Simulation summary

AlN$_{2}$Sc (No. 164) was studied in GW (G0W0@HSE06), where its calculated bandgap equals 1.6 eV. Within PBEsol, Ba$_{3}$CdMg$_{3}$Pd$_{3}$Zn$_{2}$ (No. 8) is found to have a calculated bandgap of 0.0 eV.